Simulation summary

crystal & symmetry & case & functional & remark & result \\
\hline
cubic AuIn$_3$Ag$_{12}$ & No. 229 & - & TM & doubtful: it includes the strain energy of another functional's geometry & ΔH$_f$ -0.06 eV/atom \\
orthorhombic Ni$_4$AuRuSi$_6$ & No. 25 & - & WC & - & ΔH$_f$ -0.39 eV/atom \\
cubic MoSi & No. 198 & - & revTPSS & - & V/N 14.2 Å3/atom \\
Pt9AuSn2 & P4/mmm & +3% biaxial strain in the (001) plane & HSEsol & - & V/N 15.8 Å3/atom \\